First-principles data

| crystal | case | functional | remark | result |
|---|---|---|---|---|
| clean Ru(0001) | reaction Mo(cht)(CO)3 → C10H7MoO3* + H* (by C-H scission; Mo(cht)(CO)3 = tricarbonyl(cycloheptatriene)molybdenum), lateral cell area: 1.01 nm² | RPBE//r²SCAN+rVV10 | r2SCAN+rVV10 missed its lab check on barriers | transition-state energy (relative to the separated reactants) -0.49 eV |
| InGaZnO₄ (amorphous, low density, 5.53 g/cm³) | O atom (bonded to 1 In, 1 Ga and 2 Zn; 3.28 Å from the defect) at an O vacancy (charge 0; the missing O was bonded to 3 In; nearest metals In at 1.8 Å, In at 2.3 Å, In at 2.3 Å, Ga at 3.6 Å and Zn at 3.6 Å) | HSE06 on r²SCAN geometries | such values missed their lab check; a learned potential made the glass; the sign means little, as η is near 1 | quadrupole coupling C_Q of ¹⁷O 2.19 MHz |
| diffusion of the interstitial H in bulk C11b WSi2 | - | GGA-PBEsol | not checked against measurements | migration barrier 0.37 eV |
| w-aluminum nitride | V_Al–Hᵢ, q = -1, S = 1/2, approximate Cs symmetry | PBEsol on HSE06 geometries | - | net spin on all the Al atoms 0.03 electrons; net spin on all the H atoms 0.01 electrons; net spin on all the N atoms 0.97 electrons |